First-principles data

We ran r2SCAN on polar orthorhombic (Pca21) Hf0.5Zr0.5O2 with Sr on 3.12% of the cation sites and compensating vacancies on 1.56% of the O sites ((001) film at -3% biaxial strain, one quasi-random Zr16Hf15SrO63 cell) (remark: not checked against measurements) and found that its mean static permittivity (at fixed strain) is 21.7, its static permittivity normal to the film (at fixed strain) is 24.5, its mean optical permittivity is 4.85, its static permittivity along the long axis a (at fixed strain) is 18.8, its static permittivity along b (at fixed strain) is 21.7 and its static permittivity along the polar axis c (at fixed strain) is 24.5.
We ran LDA on La,Gd-codoped m-HfO₂ (P21/c), 6.25% La and 6.25% Gd per cation site, compensating V_O on 3.12% of O sites (stress-free, one quasi-random Hf28La2Gd2O62 cell) and found that its mean static permittivity (at fixed strain) is 18.5, its lowest principal static permittivity (at fixed strain) is 15.8, its middle principal static permittivity (at fixed strain) is 19.4 and its highest principal static permittivity (at fixed strain) is 20.4.
We ran LDA on monoclinic (P21/c) HfO2 with La on 6.25% of the cation sites and compensating vacancies on 1.56% of the O sites (clamped to the polar phase's (001) plane at -3% biaxial strain, in its own lowest orientation, one quasi-random Hf30La2O63 cell) (remark: not checked against measurements) and found that its mean static permittivity (at fixed strain) is 17.3, its static permittivity normal to the film (at fixed strain, with its long axis along the film's normal and its twofold axis in the film's plane) is 15.3, its mean optical permittivity is 5.06, its lowest principal static permittivity (at fixed strain) is 15.0, its middle principal static permittivity (at fixed strain) is 17.9 and its highest principal static permittivity (at fixed strain) is 18.8.
We ran r2SCAN+rVV10 with PBEsol's Born charges and ε∞ on rutile TiO₂ with 2 Ti replaced by Bi and 1 oxygen vacancy in a supercell of 8 formula units (lowest arrangement found, stress-free, space group Cm, the ideal rutile cell's axes a ≤ b, single domain at 0 K and fixed strain) (remark: this method missed its lab check; the cell is polar, so this may be a frozen ferroelectric's response; undoped rutile TiO2 comes out much too soft) and found that its mean static permittivity is 34.7, its static permittivity along a is 32.1, its static permittivity along b is 32.1 and its static permittivity along c is 39.9.
We ran r2SCAN+rVV10 with PBEsol's Born charges and ε∞ on a rocksalt-structured MgO/CaO superlattice with (110) interfaces (3 and 1 cation planes in turn, stress-free, space group Pmmm, pseudocubic axes a ≤ b, single domain at 0 K and fixed strain) (remark: not checked against measurements; r2SCAN+rVV10 misses the rise in permittivity seen in real (Be,Mg)O films) and found that its mean static permittivity is 15.9, its static permittivity normal to the layers is 12.7, its static permittivity along a is 14.9, its static permittivity along b is 14.9 and its static permittivity along c is 18.0.
When Lu-doped tetragonal (P42/nmc) ZrO₂ with Lu on 6.25% of cation sites and compensating vacancies on 1.56% of O sites (clamped to the polar phase's (111) plane at +2% biaxial strain, in its own lowest orientation, one quasi-random Zr30Lu2O63 cell) is calculated with LDA (remark: the same calculation in r2SCAN+rVV10 missed its lab check), the mean static permittivity (at fixed strain) is 43.2, the static permittivity normal to the film (at fixed strain, with its fourfold axis at about 55° to the film's normal) is 27.2, the lowest principal static permittivity (at fixed strain) is 20.9, the middle principal static permittivity (at fixed strain) is 34.6 and the highest principal static permittivity (at fixed strain) is 74.1.
When V:Hf₀.₅Zr₀.₅O₂, tetragonal P42/nmc, 12.5% cation-site substitution with 3.12% cation-site vacancies as charge compensation (stress-free, one quasi-random Zr14Hf13V4O64 cell) is calculated with HSE06 (remark: the same calculation in r2SCAN+rVV10 missed its lab check; the tetragonal cell is distorted, and is tetragonal only on average), the mean static permittivity (at fixed strain) is 29.0, the lowest principal static permittivity (at fixed strain) is 21.3, the middle principal static permittivity (at fixed strain) is 30.1 and the highest principal static permittivity (at fixed strain) is 35.8.
When Al,Sc-codoped t-Hf₀.₅Zr₀.₅O₂ (P42/nmc) with 6.25% Al and 6.25% Sc on the cation sublattice and 3.12% of O sites vacant for charge compensation (stress-free, one quasi-random Hf14Zr14Al2Sc2O62 cell) is calculated with r2SCAN+rVV10 (remark: this method missed its lab check; the tetragonal cell is distorted, and is tetragonal only on average; the cell is held, and may deform if free; linear only in small fields), the mean static permittivity (at fixed strain) is 40.5, the lowest principal static permittivity (at fixed strain) is 24.8, the middle principal static permittivity (at fixed strain) is 38.2 and the highest principal static permittivity (at fixed strain) is 58.3.
We ran LDA on monoclinic (P21/c) Hf0.25Zr0.75O2 with uncompensated vacancies on 1.56% of the O sites (stress-free, one quasi-random Zr24Hf8O63 cell) (remark: not checked against measurements) and found that its mean static permittivity (at fixed strain) is 19.1, its mean optical permittivity is 5.45, its lowest principal static permittivity (at fixed strain) is 15.4, its middle principal static permittivity (at fixed strain) is 19.9 and its highest principal static permittivity (at fixed strain) is 21.9.
When Cr-doped tetragonal (P42/nmc) Hf₀.₅Zr₀.₅O₂ with Cr on 18.8% of cation sites and compensating vacancies on 4.69% of O sites (stress-free, one quasi-random Hf13Zr13Cr6O61 cell) is calculated with PBEsol (remark: the same calculation in r2SCAN+rVV10 missed its lab check; the tetragonal cell is distorted, and is tetragonal only on average; the gap is narrow, which makes responses unsure), the mean static permittivity (at fixed strain) is 27.7, the lowest principal static permittivity (at fixed strain) is 23.1, the middle principal static permittivity (at fixed strain) is 27.1 and the highest principal static permittivity (at fixed strain) is 32.7.
When tetragonal ZrO₂:Si (P42/nmc, Si at 6.25% of cations) (clamped to the polar phase's (111) plane at +2% biaxial strain, in its own lowest orientation, one quasi-random Zr30Si2O64 cell) is calculated with r2SCAN+rVV10 (remark: this method missed its lab check; the tetragonal cell is distorted, and is tetragonal only on average), the mean static permittivity (at fixed strain) is 30.0, the static permittivity normal to the film (at fixed strain, with its fourfold axis at about 55° to the film's normal) is 25.3, the lowest principal static permittivity (at fixed strain) is 21.4, the middle principal static permittivity (at fixed strain) is 29.0 and the highest principal static permittivity (at fixed strain) is 39.5.
We ran LDA on Al/Sb co-substituted rutile TiO₂ (4 Al and 4 Sb per 8 f.u., each replacing one Ti) (lowest arrangement found, stress-free, space group P-421m, the ideal rutile cell's axes a ≤ b, single domain at 0 K and fixed strain) (remark: the same calculation in r2SCAN+rVV10 missed its lab check; undoped rutile TiO2 comes out much too soft) and found that its mean static permittivity is 10.9, its static permittivity along a is 11.7, its static permittivity along b is 11.7 and its static permittivity along c is 9.32.
When rutile TiO₂ with 2 Ti replaced by Nd and 1 oxygen vacancy in a supercell of 12 formula units (lowest arrangement found, stress-free, space group P1, the ideal rutile cell's axes a ≤ b, single domain at 0 K and fixed strain) is calculated with r2SCAN+rVV10 with PBEsol's Born charges and ε∞ (remark: this method missed its lab check; the rutile cell is partly reconstructed; the rutile cell can't hold a distortion that may lower it; the cell is polar, so this may be a frozen ferroelectric's response; undoped rutile TiO2 comes out much too soft), the mean static permittivity is 45.6, the static permittivity along a is 49.6, the static permittivity along b is 53.6 and the static permittivity along c is 33.6.
When tetragonal P42/nmc Hf₀.₅Zr₀.₅O₂ (clamped to the polar phase's (101) plane at -2% biaxial strain, in its own lowest orientation, one quasi-random Hf16Zr16O64 cell) is calculated with LDA (remark: the same calculation in r2SCAN+rVV10 missed its lab check), the mean static permittivity (at fixed strain) is 37.2, the static permittivity normal to the film (at fixed strain, with its fourfold axis at about 45° to the film's normal) is 37.8, the lowest principal static permittivity (at fixed strain) is 18.8, the middle principal static permittivity (at fixed strain) is 41.9 and the highest principal static permittivity (at fixed strain) is 51.0.
When tetragonal P42/nmc ZrO₂ (clamped to the polar phase's (001) plane at -2% biaxial strain, in its own lowest orientation) is calculated with LDA (remark: the same calculation in r2SCAN+rVV10 missed its lab check), the mean static permittivity (at fixed strain) is 35.1, the static permittivity normal to the film (at fixed strain, with its fourfold axis in the film's plane) is 45.2, the lowest principal static permittivity (at fixed strain) is 20.1, the middle principal static permittivity (at fixed strain) is 39.9 and the highest principal static permittivity (at fixed strain) is 45.2.
We ran HSE06 on (Sc, Ta) co-doped monoclinic HfO₂ (P21/c) with 3.12% Sc and 3.12% Ta on the cation sites (stress-free, one quasi-random Hf30ScTaO64 cell) and found that its mean static permittivity (at fixed strain) is 17.2, its lowest principal static permittivity (at fixed strain) is 14.5, its middle principal static permittivity (at fixed strain) is 17.7 and its highest principal static permittivity (at fixed strain) is 19.5.
When a rutile TiO₂/SiO₂ (110) superlattice (3 and 1 cation planes in turn, stress-free, space group Pmmm, the ideal rutile cell's axes a ≤ b, single domain at 0 K and fixed strain) is calculated with LDA (remark: the same calculation in r2SCAN+rVV10 missed its lab check; functionals give different space groups; undoped rutile TiO2 comes out much too soft), the mean static permittivity is 158, the static permittivity normal to the layers is 42.0, the static permittivity along a is 95.1, the static permittivity along b is 95.1 and the static permittivity along c is 283.
When monoclinic (P21/c) ZrO2 with Lu on 12.5% of the cation sites and Nb on 12.5% of the cation sites (stress-free, one quasi-random Zr24Lu4Nb4O64 cell) is calculated with PBEsol, the mean static permittivity (at fixed strain) is 21.8, the lowest principal static permittivity (at fixed strain) is 17.5, the middle principal static permittivity (at fixed strain) is 22.8 and the highest principal static permittivity (at fixed strain) is 25.2.
We ran r2SCAN on tetragonal (P42/nmc) HfO2 with Al on 6.25% of the cation sites and compensating vacancies on 1.56% of the O sites (clamped to the polar phase's (111) plane at +1% biaxial strain, in its own lowest orientation, one quasi-random Hf30Al2O63 cell) (remark: the same calculation in r2SCAN+rVV10 missed its lab check; the tetragonal cell is distorted, and is tetragonal only on average) and found that its mean static permittivity (at fixed strain) is 32.3, its static permittivity normal to the film (at fixed strain, with its fourfold axis at about 55° to the film's normal) is 30.9, its lowest principal static permittivity (at fixed strain) is 20.0, its middle principal static permittivity (at fixed strain) is 35.6 and its highest principal static permittivity (at fixed strain) is 41.5.
When polar orthorhombic (Pca21) ZrO2 with Ti on 12.5% of the cation sites ((111) film at +2% biaxial strain, one quasi-random Zr28Ti4O64 cell) is calculated with r2SCAN (remark: not checked against measurements; the polar phase is strongly distorted), the mean static permittivity (at fixed strain) is 36.8, the static permittivity normal to the film (at fixed strain) is 40.5, the mean optical permittivity is 5.14, the static permittivity along the long axis a (at fixed strain) is 22.7, the static permittivity along b (at fixed strain) is 40.1 and the static permittivity along the polar axis c (at fixed strain) is 47.6.
We ran r2SCAN+rVV10 on Al,Ti-codoped t-ZrO₂ (P42/nmc) with 12.5% Al and 6.25% Ti on the cation sublattice and 3.12% of O sites vacant for charge compensation (stress-free, one quasi-random Zr26Al4Ti2O62 cell) (remark: this method missed its lab check; the tetragonal cell is distorted, and is tetragonal only on average) and found that its mean static permittivity (at fixed strain) is 32.3, its lowest principal static permittivity (at fixed strain) is 20.1, its middle principal static permittivity (at fixed strain) is 36.9 and its highest principal static permittivity (at fixed strain) is 39.7.
When the P21/c monoclinic phase of Hf₀.₅Zr₀.₅O₂ with Ca dopants at 6.25% of cation sites and charge-neutralizing O vacancies at 3.12% of sites (stress-free, one quasi-random Hf15Zr15Ca2O62 cell) is calculated with r2SCAN, the mean static permittivity (at fixed strain) is 18.5, the lowest principal static permittivity (at fixed strain) is 15.6, the middle principal static permittivity (at fixed strain) is 19.4 and the highest principal static permittivity (at fixed strain) is 20.4.
We ran PBEsol on a (110) superlattice of rutile TiO2 and HfO2 (1 and 1 cation planes in turn, stress-free, space group Pm, the ideal rutile cell's axes a ≤ b, single domain at 0 K and fixed strain) (remark: the same calculation in r2SCAN+rVV10 missed its lab check; the cell is polar, so this may be a frozen ferroelectric's response; undoped rutile TiO2 comes out much too soft) and found that its mean static permittivity is 69.0, its static permittivity normal to the layers is 45.7, its static permittivity along a is 36.5, its static permittivity along b is 36.5 and its static permittivity along c is 134.
When rutile TiO₂ with 2 Ti replaced by Al and 1 oxygen vacancy in a supercell of 16 formula units (lowest arrangement found, (110) film strained 50% of the way to the lattice of RuO2, space group Cm, the ideal rutile cell's axes a ≤ b, single domain at 0 K and fixed strain) is calculated with PBEsol (remark: the same calculation in r2SCAN+rVV10 missed its lab check; the rutile cell can't hold a distortion that may lower it; for one orientation of the dopants; the cell is polar, so this may be a frozen ferroelectric's response; undoped rutile TiO2 comes out much too soft), the mean static permittivity is 81.4, the static permittivity normal to the film is 87.2, the static permittivity along a is 76.9, the static permittivity along b is 76.9 and the static permittivity along c is 90.3.
We ran r2SCAN+rVV10 on polar Pca2₁ ZrO₂ with cation-site fractions of 3.12% Ba and 6.25% Ta (stress-free, one quasi-random Zr29Ta2BaO64 cell) and found that its mean static permittivity (at fixed strain) is 26.5, its static permittivity along the long axis a (at fixed strain) is 22.8, its static permittivity along b (at fixed strain) is 29.1 and its static permittivity along the polar axis c (at fixed strain) is 27.6.
When rutile TiO2 with 2 Y for Ti and 1 O vacancy in 8 formula units (lowest arrangement found, (110) film at -2% biaxial strain, space group P1, the ideal rutile cell's axes a ≤ b, single domain at 0 K and fixed strain) is calculated with r2SCAN+rVV10 with PBEsol's Born charges and ε∞ (remark: this method missed its lab check; a very soft mode makes the permittivity uncertain normal to the film; for one orientation of the dopants; the cell is polar, so this may be a frozen ferroelectric's response; undoped rutile TiO2 comes out much too soft), the mean static permittivity is 31.4, the static permittivity normal to the film is 14.8, the static permittivity along a is 29.7, the static permittivity along b is 24.1 and the static permittivity along c is 40.4.
When TiO₂:Si (rutile, 1 Si_Ti in 16 f.u.) (stress-free, space group Fmmm, the ideal rutile cell's axes a ≤ b, single domain at 0 K and fixed strain) is calculated with LDA (remark: the same calculation in r2SCAN+rVV10 missed its lab check; functionals disagree on whether it's polar; undoped rutile TiO2 comes out much too soft), the mean static permittivity is 178, the static permittivity along a is 128, the static permittivity along b is 128 and the static permittivity along c is 279.
When polar orthorhombic (Pca21) ZrO2 with Te on 3.12% of the cation sites (stress-free, one quasi-random Zr31TeO64 cell) is calculated with r2SCAN+rVV10, the mean static permittivity (at fixed strain) is 25.6, the static permittivity along the long axis a (at fixed strain) is 22.8, the static permittivity along b (at fixed strain) is 27.6 and the static permittivity along the polar axis c (at fixed strain) is 26.6.
We ran HSE06 on polar orthorhombic (Pca21) HfO2 with Mn on 9.38% of the cation sites and compensating vacancies on 4.69% of the O sites (stress-free, one quasi-random Hf29Mn3O61 cell) (remark: the polar phase is strongly distorted; linear only in small fields) and found that its mean static permittivity (at fixed strain) is 29.0, its static permittivity along the long axis a (at fixed strain) is 21.0, its static permittivity along b (at fixed strain) is 25.1 and its static permittivity along the polar axis c (at fixed strain) is 40.8.
We ran PBEsol on monoclinic (P21/c) Hf0.5Zr0.5O2 with Ga on 12.5% of the cation sites and compensating vacancies on 3.12% of the O sites (clamped to the polar phase's (001) plane at +2% biaxial strain, in its own lowest orientation, one quasi-random Hf14Zr14Ga4O62 cell) (remark: not checked against measurements) and found that its mean static permittivity (at fixed strain) is 18.9, its static permittivity normal to the film (at fixed strain, with its long axis in the film's plane and its twofold axis in the film's plane) is 20.9, its mean optical permittivity is 4.98, its lowest principal static permittivity (at fixed strain) is 16.8, its middle principal static permittivity (at fixed strain) is 18.9 and its highest principal static permittivity (at fixed strain) is 20.9.
When tetragonal (P42/nmc) Hf0.5Zr0.5O2 with Ga on 18.8% of the cation sites and compensating vacancies on 4.69% of the O sites (stress-free, one quasi-random Hf13Zr13Ga6O61 cell) is calculated with PBEsol (remark: the same calculation in r2SCAN+rVV10 missed its lab check; the tetragonal cell is distorted, and is tetragonal only on average), the mean static permittivity (at fixed strain) is 26.5, the lowest principal static permittivity (at fixed strain) is 19.9, the middle principal static permittivity (at fixed strain) is 28.0 and the highest principal static permittivity (at fixed strain) is 31.6.
When TiO₂ (anatase, 12 f.u.) with 1 of the Ti sites occupied by Ca and 1 of the O sites vacant (lowest arrangement found, stress-free, space group Cm, the ideal anatase cell's axes a ≤ b, single domain at 0 K and fixed strain) is calculated with LDA (remark: the same calculation in r2SCAN+rVV10 missed its lab check), the mean static permittivity is 33.8, the static permittivity along a is 34.4, the static permittivity along b is 44.4 and the static permittivity along c is 22.6.